Simulation summary

the gas-phase protolysis MoOF4 + H2O2 → MoO(OOH)F3 + HF / transition-state theory with Eckart tunneling on ωB97M-V//ωB97X-D3(BJ) (remark: this method missed its lab check on rates) / log10 of the reaction probability per collision (100 °C, high-pressure limit) -9.4 / log10 of the reaction probability per collision (200 °C, high-pressure limit) -8.4 / log10 of the reaction probability per collision (300 °C, high-pressure limit) -7.7 / log10 of the reaction probability per collision (400 °C, high-pressure limit) -7.2
protonolysis reaction TaH2(CH3)Cl2(g) + H2(g) → TaH3Cl2(g) + CH4(g) / transition-state theory with Eckart tunneling on ωB97M-V//ωB97X-D3(BJ) (remark: this method missed its lab check on rates) / log10 of the reaction probability per collision (100 °C, high-pressure limit) -13.3 / log10 of the reaction probability per collision (200 °C, high-pressure limit) -11.3 / log10 of the reaction probability per collision (300 °C, high-pressure limit) -9.9 / log10 of the reaction probability per collision (400 °C, high-pressure limit) -9.0
the gas-phase ligand exchange TaH3(CH3O)2 + AlH3 → TaH4(CH3O) + AlH2(CH3O) / transition-state theory with Eckart tunneling on ωB97M-V//ωB97X-D3(BJ) (remark: not checked against measurements; in ωB97M-V at 300 °C it's limited by the products' separation, so only an upper bound; overstated, as the saddle lies below the reactants; the pair may be trapped as a complex) / log10 of the reaction probability per collision (100 °C, high-pressure limit) -8.8 / log10 of the reaction probability per collision (200 °C, high-pressure limit) -6.6 / log10 of the reaction probability per collision (300 °C, high-pressure limit) -5.1 / log10 of the reaction probability per collision (400 °C, high-pressure limit) -4.1
gas-phase oxidative addition Ru(acac)2(CO) + CH3CH2I → Ru(C2H5)(acac)2I(CO), acac: acetylacetonate / transition-state theory with Eckart tunneling on ωB97M-V//ωB97X-D3(BJ) (remark: this method missed its lab check on rates; part of the path wasn't followed, so the barrier may be higher; may be far slower at low pressure; backside and radical paths weren't searched) / log10 of the reaction probability per collision (100 °C, high-pressure limit) -18.4 / log10 of the reaction probability per collision (200 °C, high-pressure limit) -15.8 / log10 of the reaction probability per collision (300 °C, high-pressure limit) -14.1 / log10 of the reaction probability per collision (400 °C, high-pressure limit) -12.9
the gas-phase ligand exchange Ni(acac)2 + SiCl4 → Ni(acac)Cl + SiCl3OC(CH3)(CHC(CH3)(O)), acac: acetylacetonate / transition-state theory with Eckart tunneling on ωB97M-V//ωB97X-D3(BJ) (remark: not checked against measurements; a ground state's spin is unsure; overstated, as the saddle lies below the reactants) / log10 of the reaction probability per collision (100 °C, high-pressure limit) -6.7 / log10 of the reaction probability per collision (200 °C, high-pressure limit) -6.7 / log10 of the reaction probability per collision (300 °C, high-pressure limit) -6.7 / log10 of the reaction probability per collision (400 °C, high-pressure limit) -6.6
the gas-phase abstraction Ga(C2H5)3 + CH3 → Ga(CH3CH)(C2H5)2 + CH4 / transition-state theory with Eckart tunneling on ωB97M-V//ωB97X-D3(BJ) / log10 of the reaction probability per collision (100 °C, high-pressure limit) -8.2 / log10 of the reaction probability per collision (200 °C, high-pressure limit) -7.3 / log10 of the reaction probability per collision (300 °C, high-pressure limit) -6.7 / log10 of the reaction probability per collision (400 °C, high-pressure limit) -6.2
the gas-phase addition MoO2Br2 + SiH3N(CH3)2 → MoO(N(CH3)2)(SiH3O)Br2 / transition-state theory with Eckart tunneling on ωB97M-V//ωB97X-D3(BJ) (remark: not checked against measurements; may be far slower at low pressure) / log10 of the reaction probability per collision (100 °C, high-pressure limit) -10.1 / log10 of the reaction probability per collision (200 °C, high-pressure limit) -9.5 / log10 of the reaction probability per collision (300 °C, high-pressure limit) -9.1 / log10 of the reaction probability per collision (400 °C, high-pressure limit) -8.8
gas-phase reaction CoCp2 + SiF(OSiH3)3 → CoCpF + Si(OSiH3)3(cyclo[CHCHCHCHCH]), second reactant: a molecular model of a fluoride; surface modeled: silica / transition-state theory with Eckart tunneling on ωB97M-V//ωB97X-D3(BJ) (remark: not checked against measurements; needs a change of spin, so may be far slower; another path, which needs no crossing of spins, may set the rate) / log10 of the reaction probability per collision (100 °C, quartet path, high-pressure limit) -25.0 / log10 of the reaction probability per collision (200 °C, quartet path, high-pressure limit) -21.1 / log10 of the reaction probability per collision (300 °C, quartet path, high-pressure limit) -18.5 / log10 of the reaction probability per collision (400 °C, quartet path, high-pressure limit) -16.7
ligand-exchange pathway from Rh(C2H5)2Cl + Zn(C2H5)2 to Rh(C2H5)3 + Zn(C2H5)Cl in the gas phase / transition-state theory with Eckart tunneling on ωB97M-V//ωB97X-D3(BJ) (remark: not checked against measurements; overstated, as the saddle lies below the reactants) / log10 of the reaction probability per collision (100 °C, high-pressure limit) -0.1 / log10 of the reaction probability per collision (200 °C, high-pressure limit) -1.1 / log10 of the reaction probability per collision (300 °C, high-pressure limit) -2.2 / log10 of the reaction probability per collision (400 °C, high-pressure limit) -3.0
gas-phase ligand exchange TiCpCl3 + AlCl3 → TiCl4 + AlCpCl2 / transition-state theory with Eckart tunneling on ωB97M-V//ωB97X-D3(BJ) (remark: not checked against measurements) / log10 of the reaction probability per collision (100 °C, high-pressure limit) -19.8 / log10 of the reaction probability per collision (200 °C, high-pressure limit) -17.0 / log10 of the reaction probability per collision (300 °C, high-pressure limit) -15.2 / log10 of the reaction probability per collision (400 °C, high-pressure limit) -13.9
gas-phase insertion MoHCp(CO)3 + SiH2 → Mo(SiH3)Cp(CO)3 / transition-state theory with Eckart tunneling on ωB97M-V//ωB97X-D3(BJ) (remark: this method missed its lab check on rates; a lower saddle may exist; one step's saddle wasn't found in DFT; overstated, as the saddle lies below the reactants; may be far slower at low pressure) / log10 of the reaction probability per collision (100 °C, high-pressure limit) 0.0 / log10 of the reaction probability per collision (200 °C, high-pressure limit) -0.1 / log10 of the reaction probability per collision (300 °C, high-pressure limit) -0.4 / log10 of the reaction probability per collision (400 °C, high-pressure limit) -0.9
the gas-phase ligand exchange W(CH3)3Cl3 + Al(CH3)3 → W(CH3)4Cl2 + Al(CH3)2Cl / transition-state theory with Eckart tunneling on ωB97M-V//ωB97X-D3(BJ) (remark: not checked against measurements; overstated, as the saddle lies below the reactants) / log10 of the reaction probability per collision (100 °C, high-pressure limit) -2.6 / log10 of the reaction probability per collision (200 °C, high-pressure limit) -3.5 / log10 of the reaction probability per collision (300 °C, high-pressure limit) -4.1 / log10 of the reaction probability per collision (400 °C, high-pressure limit) -4.4
NiCl2 + SiHCl3 → Ni(SiCl3)Cl + HCl (silylation, gas phase) / transition-state theory with Eckart tunneling on ωB97M-V//ωB97X-D3(BJ) (ωB97X-V for some structures) (remark: not checked against measurements; needs a change of spin, so may be far slower; another path, which needs no crossing of spins, may set the rate) / log10 of the reaction probability per collision (100 °C, singlet path, high-pressure limit) -17.5 / log10 of the reaction probability per collision (200 °C, singlet path, high-pressure limit) -14.7 / log10 of the reaction probability per collision (300 °C, singlet path, high-pressure limit) -12.8 / log10 of the reaction probability per collision (400 °C, singlet path, high-pressure limit) -11.5
gas-phase reaction Ru(CH2CHCH2)2(cod) + AlCl3 → Ru(CH2CHCH2)Cl(cod) + Al(CH2CHCH2)Cl2, cod: 1,5-cyclooctadiene / transition-state theory with Eckart tunneling on ωB97M-V//ωB97X-D3(BJ) (remark: not checked against measurements; in ωB97M-V at 300 °C it's limited by the products' separation, so only an upper bound) / log10 of the reaction probability per collision (100 °C, high-pressure limit) -14.6 / log10 of the reaction probability per collision (200 °C, high-pressure limit) -11.0 / log10 of the reaction probability per collision (300 °C, high-pressure limit) -8.6 / log10 of the reaction probability per collision (400 °C, high-pressure limit) -7.1
gas-phase oxygen atom transfer reaction Ru(CH2CHCHCH2)(CO)2 + N2O → RuO(CH2CHCHCH2)(CO)2 + N2 / transition-state theory with Eckart tunneling on ωB97M-V//ωB97X-D3(BJ) (remark: this method missed its lab check on rates; a far lower saddle may exist) / log10 of the reaction probability per collision (100 °C, high-pressure limit) -20.5 / log10 of the reaction probability per collision (200 °C, high-pressure limit) -17.1 / log10 of the reaction probability per collision (300 °C, high-pressure limit) -14.8 / log10 of the reaction probability per collision (400 °C, high-pressure limit) -13.2
gas-phase protolysis Pt(MeCp)(CH3)3 + CH3CH2OH → Pt(CH3CH2O)(MeCp)(CH3)2 + CH4 / transition-state theory with Eckart tunneling on ωB97M-V//ωB97X-D3(BJ) (remark: this method missed its lab check on rates) / log10 of the reaction probability per collision (100 °C, high-pressure limit) -30.4 / log10 of the reaction probability per collision (200 °C, high-pressure limit) -25.3 / log10 of the reaction probability per collision (300 °C, high-pressure limit) -21.9 / log10 of the reaction probability per collision (400 °C, high-pressure limit) -19.5
protonolysis reaction SiCl(CH3)3(g) + CH3SH(g) → SiCl(CH3)2(SCH3)(g) + CH4(g) / transition-state theory with Eckart tunneling on ωB97M-V//ωB97X-D3(BJ) (remark: this method missed its lab check on rates) / log10 of the reaction probability per collision (100 °C, high-pressure limit) -35.5 / log10 of the reaction probability per collision (200 °C, high-pressure limit) -29.2 / log10 of the reaction probability per collision (300 °C, high-pressure limit) -25.0 / log10 of the reaction probability per collision (400 °C, high-pressure limit) -22.1
the gas-phase protolysis GeH3NH2 + NH3 → GeH2(NH2)2 + H2 / transition-state theory with Eckart tunneling on ωB97M-V//ωB97X-D3(BJ) (remark: this method missed its lab check on rates) / log10 of the reaction probability per collision (100 °C, high-pressure limit) -29.3 / log10 of the reaction probability per collision (200 °C, high-pressure limit) -24.2 / log10 of the reaction probability per collision (300 °C, high-pressure limit) -20.8 / log10 of the reaction probability per collision (400 °C, high-pressure limit) -18.3
the gas-phase protolysis Al(CH3CH(CH3)O)(CH3)2 + CH3SH → Al(CH3S)(CH3)2 + CH3CH(CH3)OH / transition-state theory with Eckart tunneling on ωB97M-V//ωB97X-D3(BJ) (remark: this method missed its lab check on rates; overstated, as the saddle lies below the reactants) / log10 of the reaction probability per collision (100 °C, high-pressure limit) -4.9 / log10 of the reaction probability per collision (200 °C, high-pressure limit) -4.6 / log10 of the reaction probability per collision (300 °C, high-pressure limit) -4.8 / log10 of the reaction probability per collision (400 °C, high-pressure limit) -4.9
ligand-exchange pathway from SiH3N(CH3)2 + BBr3 to SiH2BrN(CH3)2 + BHBr2 in the gas phase / transition-state theory with Eckart tunneling on ωB97M-V//ωB97X-D3(BJ) (remark: not checked against measurements) / log10 of the reaction probability per collision (100 °C, high-pressure limit) -9.6 / log10 of the reaction probability per collision (200 °C, high-pressure limit) -9.0 / log10 of the reaction probability per collision (300 °C, high-pressure limit) -8.5 / log10 of the reaction probability per collision (400 °C, high-pressure limit) -8.2
the gas-phase protolysis Ru(EtCp)(dmpd) + HCOOH → Ru(HCOO)(dmpd) + EtCpH, EtCpH: 1-ethylcyclopentadiene, dmpd: 2,4-dimethylpentadienyl / transition-state theory with Eckart tunneling on ωB97M-V//ωB97X-D3(BJ) (remark: this method missed its lab check on rates) / log10 of the reaction probability per collision (100 °C, high-pressure limit) -28.0 / log10 of the reaction probability per collision (200 °C, high-pressure limit) -23.3 / log10 of the reaction probability per collision (300 °C, high-pressure limit) -20.2 / log10 of the reaction probability per collision (400 °C, high-pressure limit) -18.0
gas-phase protonolysis CrO2Cl2 + HN(CH3)2 → CrO2(N(CH3)2)Cl + HCl / transition-state theory with Eckart tunneling on ωB97M-V//ωB97X-D3(BJ) (remark: this method missed its lab check on rates) / log10 of the reaction probability per collision (100 °C, high-pressure limit) -9.7 / log10 of the reaction probability per collision (200 °C, high-pressure limit) -8.8 / log10 of the reaction probability per collision (300 °C, high-pressure limit) -8.1 / log10 of the reaction probability per collision (400 °C, high-pressure limit) -7.7
the gas-phase protolysis MoO2BrF + HF → MoO2F2 + HBr / transition-state theory with Eckart tunneling on ωB97M-V//ωB97X-D3(BJ) (remark: this method missed its lab check on rates) / log10 of the reaction probability per collision (100 °C, high-pressure limit) -10.1 / log10 of the reaction probability per collision (200 °C, high-pressure limit) -8.8 / log10 of the reaction probability per collision (300 °C, high-pressure limit) -8.0 / log10 of the reaction probability per collision (400 °C, high-pressure limit) -7.4
gas-phase abstraction Ru(MeCp)2 + OH → Ru(cyclo[C(CH2)CHCHCHCH])(MeCp) + H2O / transition-state theory with Eckart tunneling on ωB97M-V//ωB97X-D3(BJ) (remark: not checked against measurements; overstated, as the saddle lies below the reactants) / log10 of the reaction probability per collision (100 °C, high-pressure limit) -2.9 / log10 of the reaction probability per collision (200 °C, high-pressure limit) -3.1 / log10 of the reaction probability per collision (300 °C, high-pressure limit) -3.3 / log10 of the reaction probability per collision (400 °C, high-pressure limit) -3.3
protonolysis reaction WBr3Cl2(g) + HCl(g) → WBr2Cl3(g) + HBr(g) / transition-state theory with Eckart tunneling on ωB97M-V//ωB97X-D3(BJ) (remark: this method missed its lab check on rates; strong spin-orbit coupling is left out) / log10 of the reaction probability per collision (100 °C, high-pressure limit) -6.9 / log10 of the reaction probability per collision (200 °C, high-pressure limit) -6.4 / log10 of the reaction probability per collision (300 °C, high-pressure limit) -6.1 / log10 of the reaction probability per collision (400 °C, high-pressure limit) -5.8
the gas-phase abstraction Al(CH3CH(CH3)O)(CH3)2 + O → Al(CH3C(CH3)O)(CH3)2 + OH / transition-state theory with Eckart tunneling on ωB97M-V//ωB97X-D3(BJ) (remark: in ωB97M-V at 300 °C it's limited by collisions, so only an upper bound; overstated, as the saddle lies below the reactants; the pair may be trapped as a complex) / log10 of the reaction probability per collision (100 °C, high-pressure limit) 0.0 / log10 of the reaction probability per collision (200 °C, high-pressure limit) 0.0 / log10 of the reaction probability per collision (300 °C, high-pressure limit) 0.0 / log10 of the reaction probability per collision (400 °C, high-pressure limit) 0.0
gas-phase oxidative addition Rh(C2H4)Cp + HF → RhH(C2H4)CpF / transition-state theory with Eckart tunneling on ωB97M-V//ωB97X-D3(BJ) (remark: this method missed its lab check on rates; may be far slower at low pressure) / log10 of the reaction probability per collision (100 °C, high-pressure limit) -7.2 / log10 of the reaction probability per collision (200 °C, high-pressure limit) -6.5 / log10 of the reaction probability per collision (300 °C, high-pressure limit) -6.1 / log10 of the reaction probability per collision (400 °C, high-pressure limit) -5.7
TaCl5 + CH3C(O)OH → Ta(CH3C(O)O)Cl4 + HCl (protonolysis, gas phase) / transition-state theory with Eckart tunneling on ωB97M-V//ωB97X-D3(BJ) (remark: this method missed its lab check on rates; part of the path wasn't followed, so the barrier may be higher; overstated, as the saddle lies below the reactants) / log10 of the reaction probability per collision (100 °C, high-pressure limit) -3.2 / log10 of the reaction probability per collision (200 °C, high-pressure limit) -3.5 / log10 of the reaction probability per collision (300 °C, high-pressure limit) -3.7 / log10 of the reaction probability per collision (400 °C, high-pressure limit) -3.7
the gas-phase insertion CrO2Cl2 + SiF2 → CrO2(SiClF2)Cl / transition-state theory with Eckart tunneling on ωB97M-V//ωB97X-D3(BJ) (remark: this method missed its lab check on rates; may be far slower at low pressure) / log10 of the reaction probability per collision (100 °C, high-pressure limit) -7.4 / log10 of the reaction probability per collision (200 °C, high-pressure limit) -6.8 / log10 of the reaction probability per collision (300 °C, high-pressure limit) -6.5 / log10 of the reaction probability per collision (400 °C, high-pressure limit) -6.2
gas-phase ligand exchange NbH3Cp2 + Zn(C2H5)2 → NbH2(C2H5)Cp2 + ZnH(C2H5) / transition-state theory with Eckart tunneling on ωB97M-V//ωB97X-D3(BJ) (remark: not checked against measurements) / log10 of the reaction probability per collision (100 °C, high-pressure limit) -25.2 / log10 of the reaction probability per collision (200 °C, high-pressure limit) -21.2 / log10 of the reaction probability per collision (300 °C, high-pressure limit) -18.5 / log10 of the reaction probability per collision (400 °C, high-pressure limit) -16.6
protonolysis reaction WOCl4(g) + CH3SH(g) → WO(CH3S)Cl3(g) + HCl(g) / transition-state theory with Eckart tunneling on ωB97M-V//ωB97X-D3(BJ) (remark: this method missed its lab check on rates) / log10 of the reaction probability per collision (100 °C, high-pressure limit) -8.3 / log10 of the reaction probability per collision (200 °C, high-pressure limit) -7.6 / log10 of the reaction probability per collision (300 °C, high-pressure limit) -7.2 / log10 of the reaction probability per collision (400 °C, high-pressure limit) -6.8
ligand-exchange pathway from GaH(C2H5)2 + SiH4 to GaH2(C2H5) + SiH3CH2CH3 in the gas phase / transition-state theory with Eckart tunneling on ωB97M-V//ωB97X-D3(BJ) (remark: not checked against measurements) / log10 of the reaction probability per collision (100 °C, high-pressure limit) -21.0 / log10 of the reaction probability per collision (200 °C, high-pressure limit) -17.6 / log10 of the reaction probability per collision (300 °C, high-pressure limit) -15.4 / log10 of the reaction probability per collision (400 °C, high-pressure limit) -13.8